Calculated properties

[r2SCAN] Hf2Cu2Al (P4/mbm, #127): energy width ΔE of the hyperbolic window = 0.00 eV, mean ε2 over 800–2500 nm (interband only, no Drude term) = 38
[r2SCAN] FeNi6As (P4/mmm, #123): energy width ΔE of the hyperbolic window = 0.00 eV, mean ε2 over 800–2500 nm (interband only, no Drude term) = 48